First-principles data

* Ba2Cu2Cd2S5 (space group C2/m): MACE-MPA-0 (machine-learned potential) GH 15.76 GPa, isotropic Young's modulus in the Voigt–Reuss–Hill (VRH) scheme 41.43 GPa, isotropic Poisson ratio (VRH) 0.314, longitudinal sound velocity vl (polycrystalline) 3.443 km s⁻¹, speed of sound (shear waves, polycrystal) 1.793 km s⁻¹, θD from the mean sound velocity 206.4 K
* NbRhAu (space group I4mm), (100)-oriented surface, t_film = 8.4 Å: HSE06 (remark: doubtful: it includes the strain energy of another functional's geometry) surface energy γ 2.4 J m⁻²
* BaAu3Si (space group P21/m): r2SCAN lattice parameter along the a axis 4.682 Å, unit cell dimension b 9.276 Å, c lattice constant 5.238 Å
* Ga6P4AsSb (space group Pm), neutral P vacancy (site 4 of 4), 24-atom cell, from the pure elements: PBEsol E_form 2.8 eV
* 6R-TaS2, Mg_Ta (site 1 of 2), 1 in every 8 substituted: PBEsol DOS near EF (about ±0.4 eV) 0.410 states/eV per atom
* Sc3RhGaAl2Sn2 (space group Amm2): PET-OMat-S (machine-learned potential) GH 45.13 GPa, isotropic Young's modulus in the Voigt–Reuss–Hill (VRH) scheme 114.7 GPa, isotropic Poisson ratio (VRH) 0.270, longitudinal sound velocity vl (polycrystalline) 5.075 km s⁻¹, speed of sound (shear waves, polycrystal) 2.848 km s⁻¹, θD from the mean sound velocity 348.4 K
* Hf2SnS6, Va_Hf⁰ in a sheet, 36 atoms per supercell: r2SCAN+D3(BJ)-ATM ionisation energy 6.7 eV
* TiCu2Al (space group Fm-3m), Si_Al, 1 in every 8 substituted: r2SCAN DOS near EF (about ±0.4 eV) 0.434 states/eV per atom